Calculated properties

Calculations on ZrGe(010) (#63) (thickness t = 5.0 Å) with PBEsol yield a work function Φ of 3.55 eV.